DFT results

| Formula | System | Method | Remark | Result |
|---|---|---|---|---|
| clean Cu(100) | ordered monolayer of the phosphonic acid C18H39O3P (R-PO(OH)2 → RPO3H* + ½ H2, R = octadecyl), 1-molecule cell, 3.94 molecules/nm² | BEEF-vdW on rev-vdW-DF2 geometries | not checked against measurements | monolayer formation energy per molecule from the uncoated substrate and the vapor (negative values favorable) -2.26 eV; WF of the uncoated surface 4.77 eV |
| Si(111), with one H on each top Si atom | ordered monolayer of the alkene C14H25F3 (Si-H* + R-CH=CH2 → Si-CH2CH2R*, R = 12,12,12-trifluorododecyl), 3.13 molecules per nm², 2 per cell | r²SCAN+rVV10 on rev-vdW-DF2 geometries | not checked against measurements | monolayer formation energy per molecule from the uncoated substrate and the vapor (negative values favorable) -2.39 eV |
| bare monoclinic ZrO2(-111) substrate | ordered monolayer of the sulfonic acid C18H38O3S (R-SO3H → RSO3* + H*, R = octadecyl, H* on a surface anion), 1-molecule cell, 2.25 molecules/nm² | optB88-vdW on rev-vdW-DF2 geometries | not checked against measurements | monolayer formation energy per molecule from the uncoated substrate and the vapor (negative values favorable) -5.14 eV |
| bare (0001)-oriented α-Al2O3 substrate | ordered monolayer of the carboxylic acid C3H6O2 (R-COOH → RCOO* + H*, R = ethyl, H* on a surface anion), 1-molecule cell, 2.56 molecules/nm² | BEEF-vdW on rev-vdW-DF2 geometries | not checked against measurements | monolayer formation energy per molecule from the uncoated substrate and the vapor (negative values favorable) -2.16 eV |
| clean Ag(111) | ordered monolayer of the phosphonic acid C18H39O3P (R-PO(OH)2 → RPO3H* + ½ H2, R = octadecyl), 1-molecule cell, 3.47 molecules/nm² | optB88-vdW on rev-vdW-DF2 geometries | not checked against measurements | monolayer formation energy per molecule from the uncoated substrate and the vapor (negative values favorable) -3.26 eV |
| bare (101) surface of anatase TiO2 | ordered monolayer of the thiol C10H5F17S (R-SH → RS* + H*, R = 1H,1H,2H,2H-perfluorodecyl, H* on a surface anion), 2-molecule cell, 3.45 molecules/nm² | r²SCAN+rVV10 on rev-vdW-DF2 geometries | not checked against measurements; protons moved, so the layer isn't quite the equation's product | monolayer formation energy per molecule from the uncoated substrate and the vapor (negative values favorable) -1.67 eV |
| (0001) plane of low quartz (α-SiO2) with a silanol number of 9.7 OH/nm² (all geminal) | ordered monolayer of the silanetriol C11H26O4Si (O-H* + R-Si(OH)3 → O-Si(OH)2R* + H2O, R = 11-hydroxyundecyl), 2-molecule cell, 3.25 molecules/nm² | r²SCAN+rVV10 on rev-vdW-DF2 geometries | not checked against measurements; the silanes aren't cross-linked; includes a rearrangement of the surface | monolayer formation energy per molecule from the uncoated substrate and the vapor (negative values favorable) -1.31 eV |
| bare monoclinic HfO2(-111) substrate | ordered monolayer of the thiol C8H18S (R-SH → RS* + H*, R = octyl, H* on a surface anion), 2-molecule cell, 4.58 molecules/nm² | BEEF-vdW on rev-vdW-DF2 geometries | not checked against measurements; protons moved, so the layer isn't quite the equation's product | monolayer formation energy per molecule from the uncoated substrate and the vapor (negative values favorable) -1.08 eV |